We ran HSE06 on r2SCAN geometries on a Zn atom (bonded to 4 O and 1 H; to 4 O without the defect; 1.88 Å from the defect) at interstitial H (charge -1; as H on metal; nearest metals Zn at 1.6 Å, Zn at 1.9 Å, Zn at 2.7 Å, Ga at 2.9 Å and Zn at 3.3 Å) in a-InGaZnO (In:Ga:Zn = 1:3:6) (remark: such values missed their lab check; a learned potential made the glass; usually not the lowest form at this charge; includes a lasting rearrangement of the glass) and found that its ⁶⁷Zn NQCC (C_Q) is -19.6 MHz.
When the O_P–C_P complex in cubic InP (F-43m, No. 216) (most favourable atomic arrangement for each defect charge) is calculated with DFT-HSE06, the relaxation volume of the defect with charge 0 is -33.4 Å^3, the lowest (most negative or least positive) strain derivative of the formation energy among defect orientations, (001) biaxial tension, q = 0 is 117 meV/%, the biaxial strain coefficient of the defect formation energy ((001) plane, tensile positive), highest value over all orientations, charge state 0 is 143 meV/%, the rate of change of the formation energy with uniaxial-stress tensile strain along [110], q = 0, lowest value over orientations is 21 meV/% and the strain derivative of the defect formation energy for uniaxial stress along [110] (tensile strain positive), charge state 0, maximum over defect orientations is 97 meV/%.
When the etch step *NH2 + *NH → *N + NH3(g) (NH3 forming from NH2 and a neighbouring NH; once the site has reacted with 3 HBr) on GaN(10-10) (clean surface) (periodic slab with a lateral area of 0.99 nm²) is calculated with HSE06-D3(BJ)//r2SCAN+rVV10 (remark: the initial surface may have a lower form), the computed thin-slab bandgap (before the etch step, surface states included) is 2.98 eV, the slab valence band maximum (VBM) including surface states, relative to vacuum, before reaction is -7.39 eV and the pre-reaction lowest unoccupied energy level of the slab with respect to vacuum is -4.41 eV.
We ran LAK on r2SCAN geometries on an O atom (neighbours Ga at 1.87 Å (which has 4 O), Ga at 1.94 Å (6 O), Ga at 1.94 Å (3 O); 2.71 Å from the defect) at interstitial H (charge -1; as H on metal; nearest metals Ga at 1.5 Å, Ga at 2.6 Å, Ga at 3.4 Å, Ga at 3.4 Å and Ga at 3.5 Å) in Ga2O3 with an amorphous structure (remark: such values missed their lab check; a learned potential made the glass; usually not the lowest form at this charge) and found that its ¹⁷O quadrupole coupling C_Q (eQV_zz/h) is 6.10 MHz and its quadrupole asymmetry parameter η is 0.35.